According to PBEsol+DMFT, HgPd3 in I4/mmm, no. 139 has a largest screened d-shell local moment in the paramagnetic phase of 0.022 μ_B, an instantaneous d-shell moment (maximum over sites) of 0.579 μ_B and a quasiparticle mass enhancement 1/Z of 1.045.

According to GGA-PBEsol, CuAuSr2 in R3m, no. 160 (remark: without LO-TO splitting) has a highest-frequency Γ mode without LO–TO splitting of 173 cm⁻¹.

According to r²SCAN, PbCdNa2O4 in I-42m, no. 121 has an average electron effective mass of 0.31 m_e.

At the HSE12 level, IrRu in Pm-3m (remark: doubtful) shows an atomic volume of 15 Å3/atom.

According to r2SCAN+rVV10, AgAu5Si in P4/mmm, no. 123 (remark: doubtful) has a mean density of states in a window of roughly ±0.2 eV centred on E_F of 0.317 states/eV per atom.

According to PET-OMAD-S (machine-learned potential), TaNb2N3 in P4/mmm (remark: doubtful: the cell and its end members may not have kept one structure) has a mixing enthalpy with respect to Pm-3m NbN and Pm-3m TaN of -2.220 meV atom⁻¹.

At the TPSSh level, OsHBr6 in C2/m, no. 12 (at 4 GPa) shows a calculated band-gap energy of 0.8 eV.

At the AM05 level, Cu7Ni in Fm-3m, no. 225 shows a heat of formation of 0.0 eV per atom.

According to HSE06, AgCNSe in Pnnm, no. 58 has a calculated band-gap energy of 3.0 eV.

At the BEEF-vdW level, Li2O in Fm-3m, no. 225 (+3% uniaxial strain along [001]) shows a lowest zone-center optical phonon frequency (negative if imaginary) of 400.4 cm⁻¹.

According to HSE06, Ti4BN3 in R-3m, no. 166 has a mean density of states in a window of roughly ±0.2 eV centred on E_F of 0.229 states/eV per atom.

At the r²SCAN level, wurtsalt ZrZnN2 (at 10 GPa) shows a calculated minimum direct energy gap of 3.088 eV.